DFT results

## Na$_2$Ca$_2$Eu (P$\bar{3}$m1, No. 164), face: (0 0 1)
a learned potential, on slabs that it relaxed and DFT didn't results
Wulff-averaged surface energy from slabs optimized by a machine learning interatomic potential without DFT relaxation: 0.29 J/m²
fractional contribution of the dominant facet family to the Wulff surface area, using MLFF-relaxed rather than DFT-relaxed slabs: 43 %
flatness of the equilibrium crystal shape from slabs relaxed with a machine-learning potential rather than DFT: 1.92
Wulff shape elongation (MLIP-relaxed slabs, no DFT relaxation): 1
sphericity of the equilibrium crystal shape from slabs relaxed with a machine-learning potential rather than DFT: 0.86
Wulff area fraction of {001} from slabs relaxed with a machine-learned potential and not with DFT: 43 %

## strained AlIn$_3$Sb$_4$ with ε = +1.15%
PBEsol results
formation energy with respect to the binary compounds: 4.7 meV atom⁻¹

## Ho2O2Se (P-3m1)
r²SCAN results
contribution of {0001} to the surface area of the equilibrium crystal shape (ECS): 4 %

## calcite-type AlBO$_3$, gap: HSE06, wavelength: 193, thickness: 500
r²SCAN with independent particles and HSE06's gap results
spread in the absorption edge across light polarizations: 0.11 eV
abs. coeff. (193 nm): 0.00 per μm
independent-particle electronic dielectric constant: 2.92
constringence: 92.9

## 35% AlAs-alloyed GaAs:Be (N_Be = 10^19.83 cm⁻³, T$_{growth}$ = 875 °C, anion share = 0.6)
VASP (PBEsol with hybrid band edges) results
log₁₀ of the valence-band hole concentration in cm⁻³: 19.54
acceptor level E$_A$: 0.0373 eV
thermodynamic supersaturation: -0.0466 eV

## NiAs-type TiSe (P63/mmc)
PBE results
crystallographic density D$_x$: 6.11 g/cc
energy above the lowest-energy combination of other phases: 49 meV atom⁻¹
cohesive energy of the solid: 5.05 eV atom⁻¹
density of states at the Fermi level: 0.70 per eV per atom

## BaNiPb$_3$ (I4mm, No. 107)
r²SCAN+rVV10 results
crystallographic density D$_x$: 9.84 g/cc
energy above the lowest-energy combination of other phases: 20 meV atom⁻¹
cohesive energy of the solid: 3.67 eV atom⁻¹
density of states at the Fermi level: 0.38 per eV per atom

## LiGdCu$_2$As$_2$ (P$\bar{3}$m1, No. 164)
r²SCAN results
remark: the magnetic order is undecided
maximum local moment m$_{max}$: 7.02 μB
saturation magnetization: 0.82 T
magnitude of the spin polarisation P at the Fermi energy: 81 %
ferromagnetic stabilization energy relative to the lowest competing magnetic order: 2 meV per magnetic atom

## Al-doped Si (4×10¹³ cm⁻³) under +0.3% strain
VASP (PBEsol) results
dopant ionisation energy: 41.5 meV
⟨r²⟩^(1/2): 2.63 nm
freeze-out temperature: 54.5 K

## Li$_2$BeSiO$_4$ (Pc, No. 7)
G₀W₀@r²SCAN results
calculated minimum direct gap minus fundamental gap from G0W0, excluding exciton binding: 0.29 eV

## LiSmS2 (R-3m)
HSE06 results
remark: 4f levels left out
calculated E$_{gap}$: 2.62 eV

## Na$_3$BO$_3$ (P2$_1$/c, No. 14), H interstitial
the study of a defect in DD-RSH-CAM (on r²SCAN+rVV10's structures) results
E$_C$ − E$_D$ of interstitial hydrogen (DD-RSH-CAM): 2.67 eV
defect acceptor level above the VBM (DD-RSH-CAM): 5.57 eV
depth of the deepest CTL from the closest band edge (DD-RSH-CAM functional): 2.67 eV